DFT results

Task: estimate the HSE06-D3(BJ)//r2SCAN+rVV10 result for the etch step (*Si)2(*SiH)Si• + IF5(g) → (*Si)2(*SiH)SiF + IF4(g) (the dangling bond taking F from IF5) on (2×1)-reconstructed Si(100) surface with each dimer atom capped by a single H (simulation cell of 1.18 nm²) (remark: its k-points omit Γ, so the gap may be too wide).
Answer: calculated E_gap (thin slab, incl. surface states, before reaction) 1.47 eV, vacuum-aligned HOMO level of the starting slab -5.29 eV, E_LUMO (slab, before reaction, vs. vacuum) -3.82 eV and calculated energy gap E_g of the thin slab with its surface states at the transition state 1.06 eV